According to DFT-PBE, TaNiGe in Pnma, orthorhombic has a formation energy of -0.42 eV/atom.
According to PBE+U, Zn2Cr3CoO8 in C2/m, monoclinic has a formation energy of -2.07 eV/atom.
At the SevenNet-l3i5 (machine-learned potential) level, Hf2Pb3C3Sn2 in R3m, rhombohedral shows a formation energy of 0.95 eV/atom.
At the DFT-PBEsol level, HfZrTi2Re8 in P3m1 (remark: doubtful: it includes the strain energy of another functional's geometry) shows a formation energy of -0.27 eV/atom.
According to SevenNet-l3i5 (machine-learned potential), ThNi2P2 in P4/nmm has a formation energy of -1.05 eV/atom.
At the DFT-PBE level, Hf4VTa5Si6 in P3, trigonal (remark: doubtful: it includes the strain energy of another functional's geometry) shows a formation energy of -0.62 eV/atom.
According to DFT-PBE, SnSiC2 in P3m1, trigonal has a formation energy of 0.42 eV/atom.
At the r²SCAN+SOC level, ScAlN2 in C2/m, monoclinic (remark: doubtful: it includes the strain energy of another functional's geometry) shows a formation energy of -1.67 eV/atom.
According to SevenNet-l3i5 (machine-learned potential), Hf2N2O in I4/mmm, tetragonal has a formation energy of -2.27 eV/atom.
According to DFT-r2SCAN, Na12Hg2CuAgO8 in Amm2, orthorhombic has a formation energy of -1.10 eV/atom.
According to PET-OMat-S (machine-learned potential), BeCd2HgSe4 in Pmm2, orthorhombic has a formation energy of -0.51 eV/atom.
At the DFT-PBEsol level, Fe3Co3Pt2 in Pmmm, orthorhombic shows a formation energy of -0.09 eV/atom.